DFT results

* Ba4H4IBr3 in #107: DFT-PBEsol hole eff. mass (directional harmonic avg.) 0.827 m0, isotropic shear modulus μ (Hill approximation) 16.55 GPa, isotropic Young's modulus in the Voigt–Reuss–Hill (VRH) scheme 42.38 GPa, C11 63.70 GPa, C12 18.09 GPa
* Sr2TiPtO6 in I4/m: MACE-MPA-0 (machine-learned potential) volume 12.6 Å³/atom
* MoTa4Nb3 in #123: DFT-HSE06 theoretical bandgap 0.00 eV
* Zn6CdS7 in #160: r2SCAN+rVV10 formation energy -0.99 eV/atom
* SiC in #156: GW (G0W0@HSE06) theoretical lowest direct bandgap 4.288 eV; vs experiment: SiC (3C, F-43m): smallest direct gap 5.8 eV (X5v-X1c critical point transition, assigned with band calculation, reflectivity)
* Ta2V3Cr in R-3m: DFT-r2SCAN formation energy -0.14 eV/atom
* PdBaTe in #216: DFT-HSE06 theoretical lowest direct bandgap 1.465 eV
* Si3GeSn2 in #156, -2.25% biaxial strain parallel to (0001): MS2 theoretical bandgap 0.47 eV
* In4BPSb4 in #160: DFT-PBEsol average DOS within approximately ±0.2 eV of the Fermi level 0.158 states/eV per atom
* zinc-blende GaSb: DFT-r2SCAN theoretical bandgap 0.41 eV; vs experiment: band gap 0.68 eV (300 K)
* Sn4Ag in #139: PET-OMat-S (machine-learned potential) (remark: without LO-TO splitting) ω_max(Γ) 107 cm⁻¹
* BSiPN4 in #146, +3% biaxial strain parallel to (10-10): DFT-r2SCAN elastic strain energy 30.77 meV per atom, half-trace of the in-plane stress tensor (compression negative) 13.55 GPa